Calculated properties

OH-terminated α-cristobalite SiO$_{2}$(101) with 4.9 single Si-OH groups per nm², band of the O-H stretch of hydrogen-bonded OH bonded to Si (one mode per cell) at the reacting site after the step O-SiMe3* + WF6 → O-WF5* + SiMe3F (earlier: SiMe3(NMe2) binds at O-H and loses NMe2 as HNMe2), 1.6 nm² supercell / DFT (PBEsol) (remark: such values missed their lab check in r2SCAN+rVV10; the product may have lower forms) / ν̃_harm: 3576 1/cm
fully passivated Si(100)-2×1 with one NH$_{2}$ on each dimer atom along one side of the row and one H on each along the other, band of the Si-N stretch of NH2 bonded to Si (3 modes per cell) at the reacting site after the step N-H* + MoO2Cl2 → N-MoO2Cl* + HCl, 1.2 nm² supercell / r2SCAN+rVV10 (remark: the product may have lower forms) / intensity-weighted mean harmonic frequency: 808 1/cm / vibrational wavenumber in the harmonic approximation with hydrogen exchanged for deuterium: 761 1/cm
β-Si$_{3}$N$_{4}$(0001) surface terminated with 6.0 NH$_{2}$ and 6.0 NH per nm², band of the scissor of NH2 bonded to Hf (2 modes per cell) at the reacting site after the step N-Hf(NH2)(NEtMe)2* + NH3 → N-Hf(NH2)2(NEtMe)* + HNEtMe (earlier: Hf(NEtMe)4 binds at N-H and loses NEtMe as HNEtMe, then NH3 replaces the grafted group's NEtMe with NH2, releasing HNEtMe), 1.5 nm² supercell / r2SCAN+rVV10 (remark: such values missed their lab check in r2SCAN+rVV10; the product may have lower forms) / intensity-weighted mean harmonic frequency: 1534 1/cm / vibrational wavenumber in the harmonic approximation with hydrogen exchanged for deuterium: 1142 1/cm
half a monolayer of O in threefold-hollow sites on Mo(110), 2×1, band of the scissor of NH2 bonded to two Mo (one mode per cell) at the reacting site after the step NH3 → NH2* + H* (NH3 dissociates at a bond to H), 1.1 nm² supercell / DFT (PBEsol) (remark: such values missed their lab check in r2SCAN+rVV10; the product may have lower forms) / ν̃_harm: 1477 1/cm